With HSE06, we obtain for B1 TlCl a computed band gap E_g of 3.0 eV. Measurements on TlCl (CsCl structure, Pm-3m) find a band gap of 3.25 eV (4.2 K, indirect, X6+ to R6-). With HSE06, we obtain for KTlCl2 (No. 139) a computed band gap E_g of 3.9 eV. Calculations on Ag2SrSiTe4 (No. 23) with HSE06 yield a computed band gap E_g of 0.1 eV. With r²SCAN+rVV10, we obtain for RbCl5 (No. 8) a computed band gap E_g of 2.2 eV. Calculations on PbZr(PO4)2 (No. 119) with HSE06 yield a computed band gap E_g of 2.9 eV. With HSE06, we obtain for alpha-BaSn(PO4)2 a computed band gap E_g of 6.0 eV. Experimentally, it has an optical gap of 3.65 eV (UV absorption edge, UV-Vis absorption). Calculations on Cs2PbI2Cl2 (No. 139) with DD-RSH-CAM with spin-orbit coupling yield a computed band gap E_g of 3.3 eV. Measurements on it find an optical gap of 3.04 eV (direct, exciton absorption subtracted, UV-vis diffuse reflectance). With HSE06, we obtain for CrN (P63/mmc) a computed band gap E_g of 2.5 eV. Calculations on K3AgBr4 (No. 221) with HSE06 yield a computed band gap E_g of 2.9 eV. With r²SCAN, we obtain for rock-salt SnAs a computed band gap E_g of 0.0 eV. Calculations on AgAsS2 (No. 148) with HSE06 yield a computed band gap E_g of 2.2 eV. Experimentally, AgAsS2 (phase not stated) has a band gap of 2.08 eV (295 K, indirect, polarization perpendicular to crystal axis, indirect absorption edge). Calculations on Ca2Si (No. 225) with HSE06 yield a computed band gap E_g of 1.0 eV. In experiments on Ca2Si (Pnma), the band gap is 0.9 eV (298 K, from conductivity slope or optical absorption edge, not stated which). With r²SCAN+rVV10, we obtain for Sr2PbSe3 (No. 123) a computed band gap E_g of 1.4 eV. Calculations on CaZr2TiN4 (No. 65) with r²SCAN yield a computed band gap E_g of 0.0 eV. Calculations on MgHg2MnTe4 (No. 121) with HSE06 yield a computed band gap E_g of 1.4 eV. Calculations on BiO(IO3) (P21) with HSE06 yield a computed band gap E_g of 4.2 eV. Measurements on BiO(IO3) (Pca21) find an optical gap of 3.2 eV (powder, indirect, hydrothermal 24 h, 30 nm crystallites, diffuse reflectance Tauc plot). With HSE06, we obtain for Tl2ZnI4 (P21) a computed band gap E_g of 3.5 eV. Calculations on PbLa2Mo4O16 (C2) with HSE06 yield a computed band gap E_g of 4.2 eV. Calculations on pyrochlore Lu2Ti2O7 with HSE06 yield a computed band gap E_g of 4.3 eV. Calculations on Pb2TeI2 (No. 166) with HSE06+D3 yield a computed band gap E_g of 1.9 eV. Calculations on As4O4Cl4 (No. 82) with r²SCAN+rVV10 yield a computed band gap E_g of 4.1 eV. With HSE06, we obtain for Hg3(BO3)2 (No. 167) a computed band gap E_g of 4.1 eV. With HSE06, we obtain for PtI4 (C2/c) a computed band gap E_g of 0.9 eV. Calculations on RbBiCl2F2 (Cmcm) with DD-r²SCANH with spin-orbit coupling yield a computed band gap E_g of 5.7 eV. Calculations on LiMg2TcN4 (No. 7) with HSE06 yield a computed band gap E_g of 3.1 eV. With HSE06, we obtain for Li2Sn2Te3 (R-3m) a computed band gap E_g of 1.0 eV. With G0W0 with spin-orbit coupling, we obtain for RbBi2F7 (No. 35) a computed band gap E_g of 6.3 eV. With HSE06, we obtain for enstatite (MgSiO3) a computed band gap E_g of 6.8 eV. In the lab, it shows a band gap of 8.8 eV (enstatite, 300 K, normal-incidence specular reflectance). With HSE06, we obtain for KZn2ReN4 (No. 143) a computed band gap E_g of 2.8 eV. Calculations on Pb2SnGeS4 (No. 8) with r²SCAN yield a computed band gap E_g of 1.3 eV. With r²SCAN+rVV10, we obtain for Rb2K2I (No. 164) a computed band gap E_g of 0.0 eV. With HSE06, we obtain for RuAsP (No. 14) a computed band gap E_g of 1.0 eV. In experiments on RuAsP (phase not stated), the optical gap is 0.8 eV (298 K, approximate, sintered powder, diffuse reflectance).